DFT results

Within DFT (r2SCAN), an O atom (bonded to 2 In and 2 Ga; 2.99 Å from the defect) at an O vacancy holding two H (charge +2; as one H on metal and a hydroxyl; the missing O was bonded to 2 In, 1 Ga and 1 Zn; nearest metals Ga at 2.0 Å, In at 2.2 Å, Zn at 2.5 Å, In at 2.5 Å and Zn at 3.2 Å) in InGaZnO₄ in the amorphous phase (remark: such values missed their lab check; a learned potential made the glass) is found to have a NQCC C_Q for ¹⁷O of -2.13 MHz and an EFG asymmetry parameter η of 0.29.